rocksalt magnesia, Zr incorporated on the Mg sublattice, charge 0, spin 1, about D4h symmetry, nucleus: Zr with 6 O at 2.21 to 2.28 Å, part of the defect and with the most spin
functional: DD-PBE0 on HSE06 geometries
remark: hardly checked against measurements for such a metal; the orbital term is left out, and may be large; the isotropic part lacks core polarization
axial ⁹¹Zr hyperfine coupling b (A∥ = a + 2b): -10.3 MHz

amorphous 3:1:1 indium-gallium-zinc oxide, O atom (bonded to 2 In and 2 Zn at 1.94 to 2.12 Å), defect-free, quenched sample 8
functional: r²SCAN
remark: such values missed their lab check; a learned potential made the glass
quadrupole coupling C_Q of ¹⁷O: -2.07 MHz
field-gradient asymmetry η: 0.54

dimerized Si(100) (2×1) fully covered by NH₂/H pairs, one per dimer, with the NH₂ groups in line along one side of the row, surface Si atom (bonded to 3 Si, and to Ru of the adsorbate; 3.2 Å below the adsorbate-free surface's top heavy atom) beside reacted RuO4 (split into ORu (on Si) and 3 × O (on Si)), coverage 0.85 per nm²
functional: r2SCAN+rVV10
remark: other products may be lower
shortest bond length Si-Si: 2.25 Å
longest bond length Si-Si: 2.33 Å
bond length Si-Ru (to the adsorbate): 2.35 Å

α-cristobalite SiO2(101) with 4.9 single silanols per nm², reaction O-H* + SiMe4 → O-SiMe3* + CH4 (first ligand exchange), 1.63 nm² cell
functional: rev-vdW-DF2//r2SCAN+rVV10
remark: not checked against measurements
adsorption energy before reaction (negative if bound): -0.39 eV
reaction energy (from the separated reactants to the separated products): -1.48 eV
reaction energy (from the separated reactants to the adsorbed products, before desorption): -1.66 eV
desorption energy of the gaseous product: 0.17 eV

A-type lanthana, complex formed by Al incorporated on the La sublattice and an O vacancy, charge -1, at a 4-fold site of O, C1 but nearly Cs symmetry, local vibrational mode: the 2nd highest of 2, mainly a stretch of O-Al
functional: HSE06 at r2SCAN's lattice
remark: its lab check passed, but had no case like this; may lie within the host's longitudinal optical band
harmonic wavenumber: 574 cm-1

amorphous In-Zn oxide (In:Zn = 1:1), O atom (bonded to 4 In; 3.13 Å from the defect) at an O vacancy holding two H (charge +2; as one H on metal and a hydroxyl; the missing O was bonded to 3 In and 1 Zn; nearest metals Zn at 1.8 Å, In at 2.2 Å, In at 2.3 Å, In at 2.8 Å and In at 3.0 Å)
functional: r²SCAN
remark: such values missed their lab check; a learned potential made the glass
quadrupole coupling C_Q of ¹⁷O: -3.35 MHz
field-gradient asymmetry η: 0.56

HfO₂ (hafnia) (No. 29), Mg incorporated on the Hf sublattice, net spin 1 μB at charge +1 and 0 μB at charge 0, in a metastable form at charge 0
functional: r²SCAN
remark: the same atoms are lower as another defect
mass-weighted displacement ΔQ between the charge states (+1/0): 2.47 amu^½ Å
largest displacement of an atom between the charge states (+1/0): 0.14 Å

B-tantala (No. 15), Fe incorporated on the Ta sublattice
functional: DD-RSH-CAM
remark: less sure for a partly filled d or f shell; this method missed its lab check
transition level above valence band (+1/-1): 1.54 eV
transition level below conduction band (+1/-1): 4.10 eV
transition level above valence band (-1/-2): 2.08 eV
transition level below conduction band (-1/-2): 3.56 eV
transition level above valence band (-2/-3): 4.79 eV
transition level below conduction band (-2/-3): 0.86 eV

amorphous 1:2:1 indium-gallium-zinc oxide, O atom (bonded to 1 In and 2 Ga; 3.12 Å from the defect) at an O vacancy holding one H (charge -1; as H on metal; the missing O was bonded to 1 In, 1 Ga and 1 Zn; nearest metals In at 1.6 Å, Zn at 1.9 Å, Ga at 2.1 Å, Ga at 3.1 Å and Ga at 3.3 Å)
functional: r²SCAN
remark: not checked against measurements; a learned potential made the glass; it may ionize in a larger cell; metals trap two of the electrons, and in HSE06 such forms are almost never as stable as charge +1; includes a lasting rearrangement of the glass; without the cell's charged background, about 0.2 eV higher per unit of positive charge; with the core hole its sign may differ
initial-state O 1s binding-energy shift (relative to its element's mean in the defect-free film): -0.08 eV
initial-state O 1s binding-energy shift (relative to the same atom without the defect): 0.08 eV

the aqueous cleavage of the Al-N bond of AlCl2(H2O)-NHAl(OH)2(H2O) (a cluster model of AlN) by HF2⁻, 3 further explicit waters, etchant at 1 mol/L, a path on which the metal first binds the new group
functional: LC-ωPBE-D3(BJ)/SMD//B3LYP-D4
remark: this method missed its lab check; includes the metal's uptake of water; the metal may hold too few waters; forms with a further bridge, which can be much lower, were left out
Gibbs energy of the reactant complex relative to the separated reactants (25 °C): -15.4 kJ/mol
Gibbs energy of the first transition state relative to the separated reactants (Al-F forms, 25 °C): 8.4 kJ/mol
Gibbs energy of the first intermediate relative to the separated reactants (with the bond whole and a new group other than water on the metal, 25 °C): -31.2 kJ/mol
Gibbs energy of the second transition state relative to the separated reactants (Al-F forms and 2 H transfers, 25 °C): -5.3 kJ/mol
Gibbs energy of the second intermediate relative to the separated reactants (with the bond whole and a new group other than water on the metal, 25 °C): -55.2 kJ/mol
Gibbs energy of the third transition state relative to the separated reactants (Al-N breaks, 25 °C): -4.1 kJ/mol

4H-silicon carbide, complex formed by vanadium incorporated on the Si sublattice and H at an interstitial site, on the quasi-cubic site of Si, net spin 1 μB at charge +1 and 2 μB at charge 0
functional: HSE
mass-weighted displacement ΔQ between the charge states (+1/0): 2.21 amu^½ Å
largest displacement of an atom between the charge states (+1/0): 0.33 Å

the reaction SiH2I2* → SiH2I* + I* on Si-terminated Mo3Si(110) precovered with 3.7 PF3 per nm², 1.35 nm² cell
functional: RPBE//rev-vdW-DF2
remark: the layer rearranges into a higher form than its reference, and a lower one may exist; only an estimate, as no saddle converged
reverse activation barrier from the separately adsorbed products: 1.00 eV
energy of the transition state relative to the gas-phase reactant: 1.11 eV
energy of the transition state less that on the clean surface, both relative to the gas: 1.83 eV

gas-phase protolysis MoH2Cp2 + (CH3)2NNH2 → MoH(CH3N(CH3)NH)Cp2 + H2
functional: transition-state theory with Eckart tunneling on r2SCAN-D4//ωB97X-D3(BJ)
remark: the same calculation in ωB97M-V missed its lab check on rates
log10 of the rate constant in cm³ molecule⁻¹ s⁻¹ (100 °C, high-pressure limit): -49.3
log10 of the rate constant in cm³ molecule⁻¹ s⁻¹ (200 °C, high-pressure limit): -42.2
log10 of the rate constant in cm³ molecule⁻¹ s⁻¹ (300 °C, high-pressure limit): -37.5
log10 of the rate constant in cm³ molecule⁻¹ s⁻¹ (400 °C, high-pressure limit): -34.1

bare anatase TiO₂(001), etch step *TiF2 + HF(g) → *TiF2-F + H (on 1 F) (HF splitting its H-F bond; once the site has reacted with 2 HF), 1.28 nm² cell
functional: RPBE//r2SCAN+rVV10
remark: not checked against measurements; the surface is metastable, as it has a lower form
adsorption energy before reaction (negative if bound): -0.27 eV

amorphous 1:3:6 indium-gallium-zinc oxide, O atom (bonded to 1 Ga and 3 Zn; 3.06 Å from the defect) at interstitial H (charge -1; as a hydroxyl; nearest metals Zn at 2.3 Å, Zn at 2.3 Å, Zn at 2.6 Å, Zn at 2.7 Å and In at 2.8 Å)
functional: HSE06 on r2SCAN geometries
remark: such values missed their lab check; a learned potential made the glass; metals trap two of the electrons, and in HSE06 such forms are almost never as stable as charge +1; the sign means little, as η is near 1
quadrupole coupling C_Q of ¹⁷O: 3.09 MHz

reaction [Pd(C₂O₄)(H₂O)₂] + C₂O₄²⁻ ⇌ [Pd(C₂O₄)₂]²⁻ + 2 H₂O in aqueous solution, ligand, in any protonation state: oxalate
functional: PBE0-D3(BJ)/SMD//B3LYP-D4 with no outer waters
remark: the same calculation in ωB97M-V/SMD missed its lab check; the method's mean absolute error on like measurements is 10.0 log units
log10 of the binding constant at 25 °C: 16.5